Simulation summary

Task: estimate the HSE result for the complex formed by a lanthanum vacancy and a fluorine atom occupying an oxygen lattice site in rhombohedral LaAlO3 (global-minimum configuration found for each charge state) (remark: rough, as the host's stress is far from linear; the supercell may bias an open shell's anisotropy; it may have changed its form; not checked against measurements).
Answer: change in formation energy at +1% strain under uniaxial stress along [100] in the most favourable orientation (charge 0) 20 meV